Calculated properties

As substituting for Al in wurtzite AlN (P63mc, #186) (neutral defects, 1 × 10²⁰ cm⁻³, directionally averaged) was studied in r2SCAN + T-matrix and Boltzmann transport (remark: this method missed its lab check), where its lattice thermal conductivity suppression (1 − κ_L/κ_L,0) at 300 K equals 66 % and its excess thermal resistivity at 300 K equals 5.5 m K/kW.
Te substituting for C in 4H-SiC (4H structure, k site of the C sublattice, charge state 0, n_def = 1e20 cm⁻³, isotropic average) was studied in r2SCAN + T-matrix and Boltzmann transport (remark: this method missed its lab check), where its lattice thermal conductivity suppression (1 − κ_L/κ_L,0) at 300 K equals 68 % and its excess thermal resistivity at 300 K equals 5.0 m K/kW.
A substitutional W dopant in diamond-cubic Ge (Fd-3m, #227) (neutral charge state, spin moment 2 μ_B, defect density 1×10²⁰ cm⁻³) was studied in r2SCAN + T-matrix and Boltzmann transport (remark: this method missed its lab check; leaves out scattering by the defect's spin or reorientation), where its lattice thermal conductivity suppression (1 − κ_L/κ_L,0) at 300 K equals 40 % and its excess thermal resistivity at 300 K equals 11 m K/kW.
N on C's site in C (Fd-3m) (neutral, 1 unpaired electron, 1e20 defects/cm³) was studied in HSE06 (partly with r2SCAN force constants) + T-matrix and Boltzmann transport (remark: the same calculation in r2SCAN missed its lab check; leaves out scattering by the defect's spin or reorientation; from a small supercell, whose images affect the defect strongly), where its lattice thermal conductivity suppression (1 − κ_L/κ_L,0) at 300 K equals 53 % and its excess thermal resistivity at 300 K equals 0.42 m K/kW.
Li substituting for Sn in tetragonal rutile SnO2 (q = -3, defect density 1×10²⁰ cm⁻³, without phonon-carrier scattering, orientational average) was studied in r2SCAN + T-matrix and Boltzmann transport (remark: this method missed its lab check on dopants that give free carriers; the defect's scattering is probably a little low), where its lattice thermal conductivity suppression (1 − κ_L/κ_L,0) at 300 K equals 36 % and its excess thermal resistivity at 300 K equals 12 m K/kW.